| compound | space group | case | functional | remark | result |
|---|---|---|---|---|---|
| non-crystalline In–Ga–Zn oxide with [In]:[Ga]:[Zn] = 5:1:6 | - | In atom (bonded to 6 O; 2.82 Å from the defect) at interstitial H (charge -1; as a hydroxyl; nearest metals Zn at 2.3 Å, Zn at 2.4 Å, Zn at 2.8 Å, Zn at 2.8 Å and In at 2.8 Å) | DFT (r2SCAN) | not checked against measurements; a learned potential made the glass; it may ionize in a larger cell; metals trap two of the electrons, and in HSE06 such forms are almost never as stable as charge +1; includes a lasting rearrangement of the glass; without the cell's charged background, about 0.2 eV higher per unit of positive charge; with the core hole its sign may differ | initial-state chemical shift of the In 1s binding energy from its mean in the defect-free film -0.60 eV; ΔEB(In 1s, initial state) with respect to the same site in the defect-free cell -0.12 eV |
| W(110)/m-HfO₂(010)/W(110) MIM structure with 5.6 added oxygen atoms per nm² | - | Hf atom (bonded to 7 O at 2.02 to 2.22 Å; 3.3 Å into the monoclinic HfO2(010) from the electrode's outer plane) in a stack | DFT (r2SCAN) | one small model of the interface | topological (Bader) charge of Hf in the ground state 2.70 e; electron gain Δn at the core-hole site (bands within ~1 eV of EF) 0.38 |
| hydroxylated low-cristobalite SiO₂(101) with 4.9 non-geminal silanols per nm² | - | etch step (*O)3Si(OH) + HF(g) → (*O)2SiF(OH) + *OH (HF breaking the Si-O back bond, with a neighbouring group of the surface as the proton's relay), 1.63 nm² cell | r2SCAN+rVV10 | - | Bader charge of the reacting Si at the TS 3.35 e; Bader charge of the reacting F at the TS -0.87 e |
| monoclinic HfO₂ | P2₁/c, #14 | Fe on the Hf site, charge -2, spin 2, about C1 symmetry, nucleus: Fe with 6 O at 2.09 to 2.32 Å, part of the defect and with the most spin | PBEsol on HSE06 geometries | - | integrated spin magnetization in the atom's Voronoi volume 3.611 electrons |
| amorphous Si3N4 with 4.3 NH2 and 4.3 NH per nm² | - | (benzene)(1,3-cyclohexadiene)ruthenium adsorbed on a full inhibitor layer of acetic acid (bound by AcOH + NH2* → C2H3O2* + NH3; 4.3 per nm²), 1.16 nm² cell | r2SCAN+rVV10 | not checked against measurements; one patch of a glass that a learned potential made; the slab has a lower form | adsorption energy for molecular (undissociated) adsorption, negative if favourable -0.81 eV |
| GeBr₂⁻ + I dissociation channel of electron attachment to an isolated GeBr₂I molecule | - | - | ωB97M-V//ωB97X-D3(BJ) | not checked against measurements | thermochemical threshold at 0 K -0.86 eV |
| ZnInGaO₄ | R3m, #160 | As on the O site, on the 3a site with 1 Ga + 3 Zn neighbours at a mean 1.98 Å | DD-RSH-CAM | this method missed its lab check on levels | zero-phonon line energy E_ZPL for capture of a hole by the defect with charge -1 3.54 eV; Franck–Condon relaxation energy on hole trapping by the -1 charge state 0.75 eV; average vibrational quantum for hole capture by a center of charge -1 54 meV; lower-bound Huang-Rhys factor for capture of a hole by the defect with charge -1 13.9; classical barrier height Eb for nonradiative h⁺ capture at q = -1 2.59 eV; peak emission energy Eem for hole capture at charge -1 (if radiative) 2.79 eV |
| SiH₂SiH₂ on Ni-terminated δ-Ni₂Si(100), axes b < a < c | - | - | rev-vdW-DF2 | this method missed its lab check | formation energy (reference species: SiH₄(g), H₂(g)) -2.52 eV |